DFT results

1. Ba2SrNi2O6 (space group I4/mmm): r2SCAN highest spin magnetic moment among all atomic sites 1.040 μB
2. T-phase BFO, at 3 GPa: rev-vdW-DF2 highest spin magnetic moment among all atomic sites 3.610 μB [observed: BiFeO3 (R3c) at ambient pressure: ordered moment 3.75 μB (for Fe)]